Calculated properties

SevenNet-0 (machine-learned potential) predicts that Ca3ZnO [Pm-3m] has a Voigt–Reuss–Hill shear modulus of 27.70 GPa, an isotropic Young's modulus in the Voigt–Reuss–Hill (VRH) scheme of 71.09 GPa, a C11 of 89.54 GPa, a C12 of 37.25 GPa, a C44 of 28.78 GPa and a νH of 0.283.
MACE-MPA-0 (machine-learned potential) predicts that the La-Pt-Cu compound LaPt3Cu2 [P6/mmm] has a Voigt–Reuss–Hill shear modulus of 61.62 GPa, an isotropic Young's modulus in the Voigt–Reuss–Hill (VRH) scheme of 162.5 GPa, a C11 of 244.4 GPa, a C12 of 110.4 GPa, a C13 of 96.65 GPa and a C33 of 245.9 GPa.
PET-OMAD-S (machine-learned potential) gives ZrTa2Si2 [P4/mbm] a Voigt–Reuss–Hill shear modulus of 111.7 GPa, an isotropic Young's modulus in the Voigt–Reuss–Hill (VRH) scheme of 275.5 GPa, a C11 of 332.0 GPa, a C12 of 78.95 GPa, a C13 of 110.3 GPa and a C33 of 285.5 GPa.
MACE-MPA-0 (machine-learned potential) gives the Ir-In-Ga compound Ir2InGa [P4/mmm] a Voigt–Reuss–Hill shear modulus of 65.48 GPa, an isotropic Young's modulus in the Voigt–Reuss–Hill (VRH) scheme of 177.8 GPa, a C11 of 338.3 GPa, a C12 of 118.8 GPa, a C13 of 177.8 GPa and a C33 of 255.8 GPa.